1. N(CH3)2 on W(110), in-plane cell area 1.14 nm²: RPBE//rev-vdW-DF2 Ē_f per adsorbate (θ = 0.9 nm⁻², zero of energy: CH4(g), NH3(g), H2(g)) 1.77 eV, Ē_f per adsorbate (θ = 1.8 nm⁻², zero of energy: CH4(g), NH3(g), H2(g)) 1.77 eV, Ē_f per adsorbate (θ = 2.6 nm⁻², zero of energy: CH4(g), NH3(g), H2(g)) 1.85 eV, Ē_f per adsorbate (θ = 3.5 nm⁻², zero of energy: CH4(g), NH3(g), H2(g)) 1.87 eV, Ē_f per adsorbate (θ = 5.3 nm⁻², zero of energy: CH4(g), NH3(g), H2(g)) 2.35 eV
2. an adlayer of atomic C on Si-terminated C54-TiSi2(111), 1.36 nm² cell: r²SCAN+rVV10//rev-vdW-DF2 (remark: not checked against measurements; the surface itself rearranges; lies above a mixture of thinner and denser layers in rev-vdW-DF2) E_f per adsorbate at 8.8 nm⁻² (average, referenced to CH4(g) and H2(g)) 2.12 eV, E_f per adsorbate at 9.5 nm⁻² (average, referenced to CH4(g) and H2(g)) 2.11 eV
3. an adlayer of OH on Si-terminated hexagonal MoSi2(10-11), 1.07 nm² cell: r²SCAN+rVV10//rev-vdW-DF2 (remark: not checked against measurements; the surface itself rearranges) E_f per adsorbate at 3.7 nm⁻² (average, referenced to H2O(g) and H2(g)) -1.26 eV, E_f per adsorbate at 7.5 nm⁻² (average, referenced to H2O(g) and H2(g)) -1.18 eV, E_f per adsorbate at 11.2 nm⁻² (average, referenced to H2O(g) and H2(g)) -1.17 eV, E_f per adsorbate at 13.1 nm⁻² (average, referenced to H2O(g) and H2(g)) -1.16 eV, E_f per adsorbate at 15.0 nm⁻² (average, referenced to H2O(g) and H2(g)) -1.12 eV
4. atomic Al adlayer on Ru(0001), in-plane cell area 1.02 nm²: r²SCAN+rVV10//rev-vdW-DF2 (remark: not checked against measurements) integral formation energy per adsorbate at 1.0 nm⁻², Al(s) reference -0.79 eV, integral formation energy per adsorbate at 9.8 nm⁻², Al(s) reference -1.19 eV, integral formation energy per adsorbate at 11.8 nm⁻², Al(s) reference -1.18 eV, integral formation energy per adsorbate at 13.8 nm⁻², Al(s) reference -1.16 eV, integral formation energy per adsorbate at 15.7 nm⁻², Al(s) reference -1.09 eV
5. SiCl on Rh(211), in-plane cell area 1.07 nm²: rev-vdW-DF2 (remark: the surface itself rearranges) Ē_f per adsorbate (θ = 11.2 nm⁻², zero of energy: SiH4(g), HCl(g), H2(g)) -2.49 eV
6. atomic B adlayer on Ir(111), in-plane cell area 1.03 nm²: optB88-vdW//rev-vdW-DF2 (remark: the surface itself rearranges) E_f per adsorbate at 13.6 nm⁻² (average, referenced to BH3(g) and H2(g)) -1.08 eV, E_f per adsorbate at 15.5 nm⁻² (average, referenced to BH3(g) and H2(g)) -1.08 eV, E_f per adsorbate at 17.4 nm⁻² (average, referenced to BH3(g) and H2(g)) -1.06 eV, E_f per adsorbate at 21.3 nm⁻² (average, referenced to BH3(g) and H2(g)) -1.04 eV
7. CH2CHCH2 on Mo(111), in-plane cell area 1.2 nm²: optB88-vdW//rev-vdW-DF2 (remark: a forced packing, past saturation) E_f per adsorbate at 6.7 nm⁻² (average, referenced to CH4(g) and H2(g)) 2.59 eV
8. SiCl adlayer on the Si-terminated CoSi2(111) surface, in-plane cell area 1.12 nm²: rev-vdW-DF2 (remark: not checked against measurements; lies above a mixture of thinner and denser layers in rev-vdW-DF2) Ē_f per adsorbate (θ = 3.6 nm⁻², zero of energy: SiH4(g), HCl(g), H2(g)) -1.55 eV, Ē_f per adsorbate (θ = 9.0 nm⁻², zero of energy: SiH4(g), HCl(g), H2(g)) -1.32 eV
9. adlayer of Cp on Si-terminated PtSi(011) (axes b < a < c), in-plane cell area 1.58 nm²: rev-vdW-DF2 (remark: not checked against measurements) E_f per adsorbate at 0.6 nm⁻² (average, referenced to CH4(g) and H2(g)) 4.78 eV, E_f per adsorbate at 1.3 nm⁻² (average, referenced to CH4(g) and H2(g)) 4.76 eV, E_f per adsorbate at 1.9 nm⁻² (average, referenced to CH4(g) and H2(g)) 4.79 eV, E_f per adsorbate at 2.5 nm⁻² (average, referenced to CH4(g) and H2(g)) 4.81 eV, E_f per adsorbate at 3.2 nm⁻² (average, referenced to CH4(g) and H2(g)) 4.94 eV, E_f per adsorbate at 3.8 nm⁻² (average, referenced to CH4(g) and H2(g)) 5.01 eV